Computed values

r²SCAN gives the (110) facet of PdPb2 (space group No. 140) a ΔE_H* (r2SCAN) of -0.04 eV, a r²SCAN adsorption energy of CO of -0.79 eV and an E_ads(H) − E_ads(CO) (r²SCAN) of 0.75 eV.
r²SCAN predicts that the (211) facet of Ti2NbGe2 (space group No. 127) has a ΔE_H* (r2SCAN) of -1.378 eV.
r²SCAN predicts that the (110) facet of CuHgTe2 (space group No. 122) (slab: large) has a ΔE_H* (r2SCAN) of -0.06 eV, a ΔE_S* (r2SCAN) of 0.17 eV and a difference in adsorption energies (H minus S) at the r²SCAN level of -0.23 eV.
r²SCAN predicts that the (0001) facet of Cu5Al (space group No. 189) has a ΔE_H* (r2SCAN) of -0.39 eV, a ΔE_S* (r2SCAN) of -1.47 eV and a difference in adsorption energies (H minus S) at the r²SCAN level of 1.08 eV.
r²SCAN gives the (010) facet of V5Cr (space group No. 65) a ΔE_H* (r2SCAN) of -1.09 eV, a ΔE_N* (r2SCAN) of -3.03 eV and a difference in adsorption energies (H minus N) at the r²SCAN level of 1.94 eV.
r²SCAN predicts that the (103) surface of LuCu2Si2 (space group I4/mmm) has a ΔE_H* (r2SCAN) of -0.298 eV, a r²SCAN adsorption energy of CO of -0.92 eV and an E_ads(H) − E_ads(CO) (r²SCAN) of 0.63 eV.
r²SCAN gives the (110) facet of Ru2WSi (space group No. 123) (slab: large) a ΔE_H* (r2SCAN) of -0.45 eV.
r²SCAN predicts that the (001) facet of Mn2Al3Si2 (space group No. 8) has a ΔE_H* (r2SCAN) of -0.70 eV, a ΔE_N* (r2SCAN) of -2.17 eV and a difference in adsorption energies (H minus N) at the r²SCAN level of 1.47 eV.
r²SCAN gives the (0001) facet of η-Hf3N2 (slab: large) a ΔE_H* (r2SCAN) of -1.46 eV.
r²SCAN predicts that the (001) facet of LiCu2O2 (space group No. 62) (slab: large) has a ΔE_H* (r2SCAN) of 0.36 eV, a r²SCAN adsorption energy of CH3 of 1.66 eV and an E_ads(H) − E_ads(CH3) (r²SCAN) of -1.30 eV.
r²SCAN gives the (110) facet of ZrNbCu (space group No. 129) a ΔE_H* (r2SCAN) of -1.09 eV, a r²SCAN adsorption energy of OH of -2.27 eV and an E_ads(H) − E_ads(OH) (r²SCAN) of 1.18 eV.
r²SCAN gives Zr5Sn3O (space group No. 193) a ΔE_H* (r2SCAN) of -1.22 eV.
r²SCAN predicts that the (001) facet of Ta5Nb4 (space group No. 69) has a ΔE_H* (r2SCAN) of -1.07 eV, a ΔE_Cl* (r2SCAN) of -2.65 eV and a difference in adsorption energies (H minus Cl) at the r²SCAN level of 1.58 eV.
r²SCAN gives the (010) facet of YFe5Al7 (space group No. 44) (slab: large) a ΔE_H* (r2SCAN) of -0.708 eV.
r²SCAN gives the (001) facet of C38-type manganese aluminum germanide a ΔE_H* (r2SCAN) of -0.264 eV, a r²SCAN adsorption energy of CO of -0.81 eV and an E_ads(H) − E_ads(CO) (r²SCAN) of 0.55 eV.
r²SCAN predicts that the (0001) facet of Zr4O (space group No. 148) (slab: large) has a ΔE_H* (r2SCAN) of -1.28 eV.
r²SCAN gives the (20-1) facet of Ti3Se4 (space group No. 12) a ΔE_H* (r2SCAN) of 0.48 eV.
r²SCAN predicts that the (100) facet of Y4Ir2Pb5 (space group No. 10) has a ΔE_H* (r2SCAN) of -0.206 eV, a r²SCAN adsorption energy of CO of -0.85 eV and an E_ads(H) − E_ads(CO) (r²SCAN) of 0.64 eV.
r²SCAN predicts that the (100) facet of Ti3TlN (space group No. 221) has a ΔE_H* (r2SCAN) of -0.808 eV.
r²SCAN predicts that the (210) surface of FeB-type MnB (space group Pnma) has a ΔE_H* (r2SCAN) of -0.55 eV, a ΔE_S* (r2SCAN) of -1.88 eV and a difference in adsorption energies (H minus S) at the r²SCAN level of 1.33 eV.
r²SCAN predicts that the (100) facet of Hf2AlSi2 (space group No. 127) (slab: large) has a ΔE_H* (r2SCAN) of -0.43 eV.
r²SCAN predicts that the (100) facet of Tm6Fe2Tl (space group No. 71) has a ΔE_H* (r2SCAN) of -1.228 eV, a r²SCAN adsorption energy of CO of -3.29 eV and an E_ads(H) − E_ads(CO) (r²SCAN) of 2.06 eV.
r²SCAN gives the (111) surface of Mn2Co21B6 (space group Fm-3m) a ΔE_H* (r2SCAN) of -0.65 eV, a r²SCAN adsorption energy of CH3 of 0.35 eV and an E_ads(H) − E_ads(CH3) (r²SCAN) of -1.00 eV.
r²SCAN gives the (001) facet of Hf4BN2 (space group No. 12) (slab: large) a ΔE_H* (r2SCAN) of -1.48 eV, a ΔE_S* (r2SCAN) of -4.37 eV and a difference in adsorption energies (H minus S) at the r²SCAN level of 2.89 eV.
r²SCAN predicts that the (131) surface of CaNiSn3 (space group Cmmm) has a ΔE_H* (r2SCAN) of -0.385 eV, a r²SCAN adsorption energy of CO of -1.83 eV and an E_ads(H) − E_ads(CO) (r²SCAN) of 1.45 eV.
r²SCAN predicts that the (010) surface of LaGdC4 (space group Cmmm) (slab: large) has a ΔE_H* (r2SCAN) of -0.03 eV.
r²SCAN predicts that the (0001) facet of Fe7Ga3 (space group No. 166) (slab: large) has a ΔE_H* (r2SCAN) of -0.44 eV, a r²SCAN adsorption energy of CH3 of 0.65 eV and an E_ads(H) − E_ads(CH3) (r²SCAN) of -1.09 eV.
r²SCAN gives the (31-1) facet of Y2Zr2N3 (space group No. 12) a ΔE_H* (r2SCAN) of -0.975 eV.
r²SCAN gives the (100) facet of V6MoMn (space group No. 123) a ΔE_H* (r2SCAN) of -1.015 eV.
r²SCAN gives the (001) surface of WGe2 (space group I4/mmm) (slab: large) a ΔE_H* (r2SCAN) of -0.25 eV, a r²SCAN adsorption energy of OH of -0.412 eV and an E_ads(H) − E_ads(OH) (r²SCAN) of 0.16 eV.
r²SCAN gives the (120) surface of Rh8Zn5B4 (space group Cmmm) (slab: large) a ΔE_H* (r2SCAN) of -0.78 eV, a r²SCAN adsorption energy of CO of -2.364 eV and an E_ads(H) − E_ads(CO) (r²SCAN) of 1.58 eV.
r²SCAN predicts that the (103) facet of ThCr2Si2-type BaPd2As2 has a ΔE_H* (r2SCAN) of 0.07 eV, a r²SCAN adsorption energy of CO of -0.842 eV and an E_ads(H) − E_ads(CO) (r²SCAN) of 0.91 eV.